According to MACE-MPA-0 (machine-learned potential), rhombohedral Al3 O6 Y1 in R-3 has a volume of 11 Å³ per atom.

According to HSE06, Ag2InGaGeO6 in C2 has a density of 6.284 g/cm³, a mean distance to the nearest neighbour of 1.973 Å, a lattice constant a of 5.255 Å, a lattice constant b of 9.139 Å, a lattice constant c of 6.366 Å and a β of the conventional cell of 100.5 °.

According to SevenNet-0 (machine-learned potential), YScAl2N4 in R3m (-1.6% biaxial strain in the (10-10) plane) has an energy relative to the unstrained cell of 3.903 meV/atom and a mean in-plane stress, positive in tension of -3.973 GPa.

According to PBEsol, rhombohedral Si3 Sn1 in R-3m has a volume of 23 Å³ per atom.

At the BLYP level, Nb2MoZn in P4/mmm shows a lowest optical phonon at the zone centre (negative if imaginary) of 120.0 cm⁻¹.

At the MACE-MPA-0 (machine-learned potential) level, InGa2BSb4 in Pm (+3% biaxial strain in the (001) plane) shows a lowest optical phonon at the zone centre (negative if imaginary) of 41.24 cm⁻¹.

According to PBEsol, SrPtTeO6 in P312 (-1.5% biaxial strain in the (0001) plane) has a volume of 14 Å³ per atom.

At the PET-MAD-S 1.6 (machine-learned potential) level, tetragonal Po2 S1 Se1 Zn4 in I-4 (remark: without LO-TO splitting) shows a highest zone-center phonon of 272 cm⁻¹.